Calculated properties

According to PBEsol on r²SCAN+rVV10 geometries, perovskite BaZrO3 with 1 Bi for Ba and 1 Na for Ba in 8 formula units (lowest arrangement found, stress-free, space group Pm, pseudocubic axes a ≤ b ≤ c) (remark: not checked against measurements) has an a-axis Born effective charge averaged over the Ba atoms of 2.67 e, a mean Ba BEC along b of 2.75 e, a mean cc component of the Born effective charge tensor of Ba of 2.76 e, an a-axis Born effective charge averaged over the Na atoms of 1.28 e, a mean Na BEC along b of 1.22 e and a mean cc component of the Born effective charge tensor of Na of 1.23 e.